Computed values

With r2SCAN, we obtain for B$_3$C$_3$Mg$_2$ in P6$_3$/mcm (face: (0 0 1)) a contribution of {0001} to the surface area of the equilibrium crystal shape (ECS) of 46 %.
Calculations on Ho$_4$Se in Pbcm with a learned potential, on slabs that it relaxed and DFT didn't yield a mean surface energy γ of the equilibrium morphology (slabs relaxed by ML force field, not by DFT) of 0.91 J m-2, an area fraction of the dominant facet family in the Wulff shape (MLIP-relaxed slabs, no DFT relaxation) of 42 %, a flatness of the Wulff construction from slabs optimized with a machine-learned interatomic potential and not with DFT of 1.43, an elongation of the Wulff polyhedron based on surface slabs relaxed by a machine-learned force field instead of DFT of 1.04 and a sphericity of the equilibrium crystal shape from slabs relaxed with a machine-learning potential rather than DFT of 0.86.